Calculated properties

Compound & System & Theory & Remark & Spread (σ) between samples of the lowest formation energy plus long-range migration barrier, charge +1 [eV] \\
\hline
H interstitial in amorphous In-Ga-Zn-O (In:Ga:Zn = 3:1:2) & E$_F$ at the CBM, referenced to ½H$_2$ & DD-PBE0 & a learned potential made the glass; the activation energy is too high, to judge by measurements & 0.13 \\